First-principles data

[HSEsol+SOC] CuIrTi (Cmcm): computed band gap = 0.0 eV